Calculated properties

## low-cristobalite SiO2 (101) facet terminated by single silanols at 4.9/nm², C atom (in C4H13N2Zr; bonded to 3 H and N; C-N 1.45 Å; one of 3 alike) of the adsorbed product of the step O-Zr(NMe2)3* → O-ZrH(NMe2)2* + MeN=CH2 (earlier: Zr(NMe2)4 binds at O-H and loses NMe2 as HNMe2), coverage 0.61 per nm²
HSE06 ΔSCF on r²SCAN+rVV10 geometries results
remark: not checked against measurements; the product may have lower forms
core-level shift (CLS) of C 1s relative to C with 3 H and one N as bonded neighbours in the isolated Zr(NMe2)4 molecule: -0.13 eV

## bare (0001)-oriented ruthenium surface, C atom (bonded to H, N and 2 C; C-N 1.44 Å, C-C 1.52 Å) of intact adsorbed SiH3(NiPr2), coverage 0.99 per nm²
RPBE ΔSCF on r²SCAN+rVV10 geometries results
remark: not checked against measurements; at best metastable, as a reacted form is lower
core-level C 1s binding-energy shift (relative to C bonded to H, N and 2 C in gaseous SiH3(NiPr2), after adding the adsorbate-free surface's work function): -1.07 eV